Crystal & Symmetry & Theory & DOS near EF (about ±0.4 eV) [states/eV per atom] \\
\hline
Sr2Pt4Ga3Sn & P-4m2, #115 & HSE06 & 0.379 \\
Mo2Cr3Fe & R-3m, #166 & vdW-DF3-opt2 & 1.349 \\